We ran transition-state theory on rev-vdW-DF2//r²SCAN+rVV10 (no better than guessing on published processes) on the initial uptake of tricarbonyl(trimethylenemethane)ruthenium with no inhibitor on bare Ru(0001) versus α-cristobalite SiO2(101) with 4.9 OCH3 per nm² (p$_{precursor}$ = 10 Pa) (remark: this method missed its lab check on sticking probabilities; first steps on ideal surfaces, not a film's selectivity; this approach missed its lab check on selectivity; uptake on Ru(0001) may be too high) and found that its log10 of the uptake rate on Ru(0001) over that on methoxylated cristobalite (150 °C) is 22.5, its log10 of the uptake rate on Ru(0001) over that on methoxylated cristobalite (250 °C) is 19.0 and its log10 of the uptake rate on Ru(0001) over that on methoxylated cristobalite (350 °C) is 16.6.